DFT results

formula	symmetry	method	theoretical min. direct gap (incl. SOC) [eV]
Tl2PdBr2Cl2	Cmmm	r2SCAN+rVV10	1.31